First-principles data

Formula & Case & Theory & Remark & Result \\
\hline
amorphous Ga-Zn oxide (Ga:Zn = 5:1) & O atom (neighbours Ga at 1.83 Å (which has 4 O), Ga at 1.88 Å (4 O), Ga at 1.94 Å (3 O); 2.7 Å from the defect) at an O vacancy (charge +1; the missing O was bonded to 3 Ga; nearest metals Ga at 1.8 Å, Ga at 1.9 Å, Ga at 2.9 Å, Zn at 3.7 Å and Ga at 3.7 Å) & r²SCAN & a learned potential made the glass; this form is never the stable one in HSE06 & s-projected atomic spin population (PAW sphere) 0.010 electrons; α minus β p-electron population in the atom's PAW sphere 0.043 electrons \\
non-crystalline In-Zn oxide of metal composition In:Zn = 1:5 & Zn atom (neighbours O at 1.92, 1.93, 1.96 and 1.97 Å; nearest metal Zn at 2.79 Å; 3.03 Å from the defect) at interstitial H (charge 0; as H on metal; nearest metals Zn at 1.7 Å, Zn at 1.8 Å, Zn at 2.1 Å, Zn at 3.0 Å and Zn at 3.1 Å) & r²SCAN & a learned potential made the glass; the structure isn't a minimum in HSE06; this form is never the stable one in HSE06 & s-projected atomic spin population (PAW sphere) -0.002 electrons; α minus β p-electron population in the atom's PAW sphere -0.003 electrons; on-site d spin population (PAW sphere) 0.012 electrons \\
InGaZnO4 with an amorphous structure & In atom (neighbours O at 2.10, 2.14, 2.20, 2.28, 2.29 and 2.32 Å; nearest metal Zn at 3.01 Å; 3.93 Å from the defect) at an O vacancy (charge +1; the missing O was bonded to 1 In, 1 Ga and 2 Zn; nearest metals Ga at 1.9 Å, Zn at 2.3 Å, In at 2.4 Å, Zn at 2.4 Å and In at 3.6 Å) & r²SCAN & a learned potential made the glass; it may ionize in a larger cell; this form is never the stable one in HSE06 & s-projected atomic spin population (PAW sphere) 0.003 electrons; α minus β p-electron population in the atom's PAW sphere 0.001 electrons; on-site d spin population (PAW sphere) 0.000 electrons \\
a-InGaZnO (In:Ga:Zn = 1:2:1) & In atom (neighbours O at 2.13, 2.19, 2.28, 2.43 and 2.61 Å; nearest metal Ga at 2.98 Å; 2.55 Å from the defect) with the most spin in its sphere at an O vacancy holding one H (charge 0; as H on metal; the missing O was bonded to 3 In and 1 Ga; nearest metals Ga at 2.2 Å, In at 2.4 Å, In at 2.5 Å, In at 2.6 Å and Zn at 3.1 Å) & HSE06 on r2SCAN geometries & a learned potential made the glass; it may ionize in a larger cell; this form is never the stable one in HSE06 & s-projected atomic spin population (PAW sphere) 0.258 electrons; α minus β p-electron population in the atom's PAW sphere 0.050 electrons; on-site d spin population (PAW sphere) 0.000 electrons \\
amorphous In-Ga-Zn oxide (In:Ga:Zn = 3:2:1) & O atom (neighbours Ga at 1.85 Å (which has 4 O), Ga at 1.90 Å (3 O), Zn at 1.91 Å (3 O); 2.63 Å from the defect) at an O vacancy holding one H (charge 0; as H on metal; the missing O was bonded to 1 Ga and 3 Zn; nearest metals Zn at 1.7 Å, Ga at 1.8 Å, Zn at 2.0 Å, In at 3.2 Å and Ga at 3.5 Å) & r²SCAN & a learned potential made the glass; this form is never the stable one in HSE06 & s-projected atomic spin population (PAW sphere) 0.005 electrons; α minus β p-electron population in the atom's PAW sphere 0.061 electrons \\
a-InGaZnO (In:Ga:Zn = 2:1:1) & In atom (neighbours O at 2.13, 2.14, 2.15, 2.18, 2.25 and 2.33 Å; nearest metal In at 3.22 Å; 5.32 Å from the defect) at an O vacancy (charge +1; the missing O was bonded to 1 Ga and 2 Zn; nearest metals Ga at 1.8 Å, Zn at 2.0 Å, Zn at 2.8 Å, Zn at 3.0 Å and Zn at 3.3 Å) & HSE06 on r2SCAN geometries & a learned potential made the glass; this form is never the stable one in HSE06 & s-projected atomic spin population (PAW sphere) 0.003 electrons; α minus β p-electron population in the atom's PAW sphere 0.003 electrons; on-site d spin population (PAW sphere) 0.002 electrons \\
amorphous In-Zn oxide (In:Zn = 5:1) & In atom (neighbours O at 2.03, 2.08, 2.13, 2.19 and 2.29 Å; nearest metal In at 3.03 Å; 4.98 Å from the defect) at an O vacancy holding one H (charge 0; as H on metal; the missing O was bonded to 3 In and 1 Zn; nearest metals Zn at 2.1 Å, In at 2.1 Å, In at 2.2 Å, In at 2.4 Å and In at 3.4 Å) & r²SCAN & a learned potential made the glass; it may ionize in a larger cell; this form is never the stable one in HSE06 & s-projected atomic spin population (PAW sphere) 0.001 electrons; α minus β p-electron population in the atom's PAW sphere 0.001 electrons; on-site d spin population (PAW sphere) 0.003 electrons \\
a-InGaZnO (In:Ga:Zn = 1:1:4) & O atom (neighbours Zn at 1.96 Å (which has 4 O), Zn at 2.01 Å (4 O), In at 2.10 Å (5 O), In at 2.23 Å (5 O); 2.5 Å from the defect) at interstitial H (charge 0; as H on metal; nearest metals Zn at 1.8 Å, Zn at 2.0 Å, In at 2.4 Å, Zn at 2.6 Å and In at 3.0 Å) & r²SCAN & a learned potential made the glass; the structure isn't a minimum in HSE06; this form is never the stable one in HSE06 & s-projected atomic spin population (PAW sphere) 0.003 electrons; α minus β p-electron population in the atom's PAW sphere 0.058 electrons \\
non-crystalline In-Zn oxide of metal composition In:Zn = 1:1 & Zn atom (neighbours O at 1.97, 1.99, 2.13 and 2.17 Å; H at 1.76 Å; nearest metal Zn at 2.92 Å; 1.76 Å from the defect) at interstitial H (charge 0; as H on metal; nearest metals Zn at 1.7 Å, Zn at 1.8 Å, In at 3.0 Å, In at 3.1 Å and Zn at 3.2 Å) & HSE06 on r2SCAN geometries & a learned potential made the glass; the structure isn't a minimum in HSE06; this form is never the stable one in HSE06 & s-projected atomic spin population (PAW sphere) -0.005 electrons; α minus β p-electron population in the atom's PAW sphere 0.028 electrons; on-site d spin population (PAW sphere) 0.045 electrons \\
non-crystalline Ga-Zn oxide of metal composition Ga:Zn = 1:2 & Ga atom (neighbours O at 1.83, 1.87 and 1.88 Å; H at 1.65 Å; nearest metal Zn at 2.83 Å; 1.65 Å from the defect) at an O vacancy holding one H (charge 0; as H on metal; the missing O was bonded to 1 Ga and 3 Zn; nearest metals Ga at 1.8 Å, Zn at 2.1 Å, Zn at 2.2 Å, Zn at 3.0 Å and Ga at 3.3 Å) & HSE06 on r2SCAN geometries & a learned potential made the glass; this form is never the stable one in HSE06 & s-projected atomic spin population (PAW sphere) 0.004 electrons; α minus β p-electron population in the atom's PAW sphere 0.007 electrons; on-site d spin population (PAW sphere) 0.001 electrons \\
non-crystalline Ga-Zn oxide of metal composition Ga:Zn = 2:1 & H atom (neighbours Ga at 1.63 Å (which has 3 O), Zn at 1.92 Å (3 O); nearest O at 2.65 and 2.71 Å) at an O vacancy holding one H (charge 0; as H on metal; the missing O was bonded to 2 Ga and 1 Zn; nearest metals Zn at 1.9 Å, Ga at 2.0 Å, Ga at 2.5 Å, Ga at 2.7 Å and Ga at 3.2 Å) & r²SCAN & a learned potential made the glass; this form is never the stable one in HSE06 & s-projected atomic spin population (PAW sphere) 0.006 electrons \\
a-InGaZnO (In:Ga:Zn = 3:1:2) & Ga atom (neighbours O at 1.81, 1.83, 1.86 and 1.94 Å; nearest metal In at 2.98 Å; 5.4 Å from the defect) at an O vacancy holding one H (charge 0; as H on metal; the missing O was bonded to 3 In; nearest metals In at 2.0 Å, In at 2.2 Å, In at 2.4 Å, Zn at 3.4 Å and Zn at 3.5 Å) & LAK on r2SCAN geometries & a learned potential made the glass; it may ionize in a larger cell; this form is never the stable one in HSE06 & s-projected atomic spin population (PAW sphere) 0.006 electrons; α minus β p-electron population in the atom's PAW sphere 0.004 electrons; on-site d spin population (PAW sphere) 0.001 electrons \\
amorphous Ga2O3 & Ga atom (neighbours O at 1.85, 1.90 and 1.93 Å; H at 1.76 Å; nearest metal Ga at 2.89 Å; 1.75 Å from the defect) at an O vacancy holding one H (charge 0; as H on metal; the missing O was bonded to 3 Ga; nearest metals Ga at 1.7 Å, Ga at 1.8 Å, Ga at 2.1 Å, Ga at 3.4 Å and Ga at 3.4 Å) & LAK on r2SCAN geometries & a learned potential made the glass; this form is never the stable one in HSE06 & s-projected atomic spin population (PAW sphere) 0.022 electrons; α minus β p-electron population in the atom's PAW sphere 0.025 electrons; on-site d spin population (PAW sphere) 0.012 electrons \\
a-InGaZnO (In:Ga:Zn = 1:1:2) & H atom (neighbours Zn at 1.76 Å (which has 4 O); nearest O at 2.31 and 2.54 Å) with the most spin in its sphere at interstitial H (charge 0; as H on metal; nearest metals Zn at 1.8 Å, Zn at 2.4 Å, Zn at 2.4 Å, Zn at 2.7 Å and Zn at 3.1 Å) & r²SCAN & a learned potential made the glass; this form is never the stable one in HSE06 & s-projected atomic spin population (PAW sphere) 0.247 electrons \\
a-InGaZnO (In:Ga:Zn = 1:3:6) & Zn atom (neighbours O at 1.92, 2.00 and 2.07 Å; nearest metal Ga at 2.89 Å; 1.8 Å from the defect) with the most spin in its sphere at an O vacancy (charge +1; the missing O was bonded to 1 In, 1 Ga and 2 Zn; nearest metals Zn at 1.8 Å, Zn at 1.9 Å, Ga at 2.3 Å, In at 2.5 Å and Zn at 2.8 Å) & r²SCAN & a learned potential made the glass; this form is never the stable one in HSE06 & s-projected atomic spin population (PAW sphere) 0.063 electrons; α minus β p-electron population in the atom's PAW sphere 0.051 electrons; on-site d spin population (PAW sphere) 0.001 electrons \\
a-InGaZnO (In:Ga:Zn = 4:2:3) & O atom (neighbours Ga at 1.83 Å (which has 3 O), In at 2.11 Å (6 O), In at 2.14 Å (4 O); 2.7 Å from the defect) at an O vacancy holding one H (charge 0; as H on metal; the missing O was bonded to 1 In, 1 Ga and 2 Zn; nearest metals In at 1.7 Å, In at 2.2 Å, In at 2.3 Å, Zn at 2.9 Å and Ga at 3.4 Å) & LAK on r2SCAN geometries & a learned potential made the glass; this form is never the stable one in HSE06 & s-projected atomic spin population (PAW sphere) 0.004 electrons; α minus β p-electron population in the atom's PAW sphere 0.039 electrons \\